Calculated properties

DFT-r2SCAN predicts that the (103) surface plane of Tm₃AsSe₂ [Immm] has a ΔE_ads of undissociated CO at the r²SCAN level of -0.88 eV.
DFT-r2SCAN gives the (110) surface plane of Mg₂Ir₅AlB₂ [P4/mbm] a ΔE_ads of undissociated CO at the r²SCAN level of -2.32 eV.
DFT-r2SCAN predicts that the (100) surface plane of CaNi₂In₂ [C2/m] has a ΔE_ads of undissociated CO at the r²SCAN level of -0.79 eV.